Calculated properties

Ba4Ca8H21F3 (space group P-62m) | DD-r2SCANH with spin-orbit coupling | calculated electronic band gap: 4.99 eV
Sr2CdIrO6 (space group P21/c, #14) | r2SCAN | cell volume per atom: 13.6 Å^3/atom
ferrosoferric oxide (Fe3O4) (space group R-3m, #166) | r2SCAN+U+rVV10 | net magnetization: 0.00 μ_B/atom; vs observed: Fe3O4 (spinel, Fd-3m): saturation moment per atom = 0.6 μB
PdCu4AgAu6 (space group Pmmm, #47) | r2SCAN | cell volume per atom: 15.3 Å^3/atom
Mg16Pt9 (space group F-43m, #216), neutral platinum monovacancy (V_Pt), in the platinum-rich limit | r2SCAN | ΔEf: 0.34 eV
Hf2Zr4Pb2SnC4 (space group P3m1, #156) | r2SCAN | ΔEf: -0.82 eV/atom
Ge5As2Te8 (space group P-3m1, #164) | r2SCAN+rVV10 | net magnetization: 0.00 μ_B/atom
Ba9PbBi16O34 (space group P1) | r2SCAN | compression modulus: 39 GPa
tetragonal silicon(IV) sulfide | r2SCAN+rVV10 | net magnetization: 0.00 μ_B/atom
Cu4Ge3O8(AsO4) (space group Pmm2, #25) | r2SCAN | cell volume per atom: 12.4 Å^3/atom
Al2TaVN4 (001) surface (space group Pmmn, #59) | r2SCAN | WF: 2.91 eV
W18TcS35 (space group P3m1, #156) | r2SCAN+rVV10 | compression modulus: 63 GPa
cadmium selenogallate (CdGa2Se4) (space group R3, #146) | r2SCAN with spin-orbit coupling | r2SCAN valence-band split-off energy: 0.353 eV | valence-band-edge spin splitting calculated with r²SCAN: 0.000 meV | linear-in-k spin-splitting parameter of the valence band edge from r²SCAN: 0.07 eV Å | Rashba contribution to the spin texture at the valence band edge (r2SCAN): 95 % | fraction of the valence-band-edge spin texture along a single axis (r2SCAN): 50 %
Y2BiN (space group Cmcm, #63) | r2SCAN | cell volume per atom: 24.3 Å^3/atom
Ni9Si2As (space group P4/mmm, #123) | r2SCAN | shear modulus μ: 104 GPa | Young's modulus E: 272 GPa
NiGe(BO3)2 (space group R-3) | r2SCAN+U | calculated smallest valence-to-conduction band separation at the same k-point: 4.62 eV | calculated band gap including spin-orbit coupling: 4.41 eV
Rh3PdIn4 (space group I4/mmm, #139) | r2SCAN | compression modulus: 162 GPa
Ag3O (space group P-31m) | r2SCAN | ΔEf: -0.13 eV/atom
Zr2W3Re (space group P4332), (310) surface | r2SCAN | surface energy per unit area: 3.27 J/m2
diindium pentatelluride (In2Te5) (space group I4/m, #87) | the study of doping limits (r2SCAN+rVV10, against HSE06's band edges) | p-type doping limit above the VBM: 0.30 eV | n-type doping limit below the conduction band minimum: 0.28 eV
Ag2HgGeTe4 (space group I-4) | HSE06 | calculated smallest valence-to-conduction band separation at the same k-point: 0.55 eV | calculated band gap including spin-orbit coupling: 0.28 eV
CsNbN2 (space group I-42d), (100) surface | r2SCAN | ionization potential (IP): 2.85 eV
MgAl2ZrN4 (space group P-3m1, #164) | r2SCAN | shear modulus μ: 114 GPa | Young's modulus E: 285 GPa
AuScW2O8 (space group C2/c, #15) | r2SCAN | shear modulus μ: 48 GPa | Young's modulus E: 122 GPa